Computed values

PET-OMAD-S (machine-learned potential) gives the (100) facet of Pd2Au5Ag2 in C2/m, no. 12 (8.5 Å film) a surface energy of 1.5 J/m².
r2SCAN+D4+SOC gives the (100) facet of In8Al in I4/mmm, no. 139 (20.3 Å film) a work function of 4.0 eV.